Computed values

ZrReS₄, neutral Re antisite on the Zr site (Re_Zr) in a sheet, relative to the pure elements, supercell of 36 atoms by SevenNet-l3i5 (machine-learned potential) → formation energy 2.24 eV
AgCu₂BiF₈ (I422), neutral Ag antisite on the Cu site (Ag_Cu), relative to the pure elements, supercell of 24 atoms by r2SCAN+D3(BJ) → formation energy 1.57 eV
Nb₅Si₄ (P6₃/mcm), neutral missing Nb atom (V_Nb) (7-fold site), supercell size: 36 atoms, chemical potential limit: Nb-rich by r2SCAN+SOC (remark: doubtful: it includes the strain energy of another functional's geometry) → formation energy 1.91 eV
Ta7Mo (P2/m), neutral Ta-on-Mo antisite, 32-atom cell, Ta-rich by r²SCAN → formation energy -0.05 eV